Simulation summary

Task: estimate the r2SCAN meta-GGA result for Ga$_3$Zr (I4/mmm, tetragonal).
Answer: total magnetic moment per atom 0.00 μB per atom

Q: What does r2SCAN+rVV10 with HSE06 band edges give for cubic potassium bromide (110) with a cubic barium oxide (100) overlayer?
A: The valence band step from KBr to BaO is 1.87 eV and the conduction band step from KBr to BaO is -0.422 eV.

Task: estimate the r2SCAN+rVV10 with HSE06 band edges result for cubic LuNiSb(110) with a cubic magnesium oxide (100) overlayer.
Answer: valence band step from LuNiSb to MgO -4.11 eV and conduction band step from LuNiSb to MgO 2.23 eV

Task: estimate the r2SCAN+rVV10 result for cubic molybdenum(100)/cubic sodium chloride (100) (remark: this method failed a lab check: work of separation).
Answer: work of separation W$_{sep}$ 0.532 J m-2

Q: What does r2SCAN meta-GGA give for MoSi2 on BeTe(001)?
A: The γ$_{int}$ is 2.32 J m-2.

Task: estimate the r2SCAN+rVV10 with HSE06 band edges result for cubic germanium(100) with a cubic tin telluride (100) overlayer.
Answer: valence band step from Ge to SnTe 0.103 eV and conduction band step from Ge to SnTe -0.314 eV

Q: What does r2SCAN+rVV10 give for bilayer ZnPS$_3$ (remark: this method failed a lab check: work of separation)?
A: The ideal work of separation is 0.256 J m-2.

Q: What does r2SCAN+rVV10 with HSE06 band edges give for Ia-3 La2O3(110) on I4mm BaSrTi2O6(100) [perovskite (110)]?
A: The valence band step from BaSrTi$_2$O$_6$ to La$_2$O$_3$ is -0.157 eV and the conduction band step from BaSrTi$_2$O$_6$ to La$_2$O$_3$ is 1.45 eV.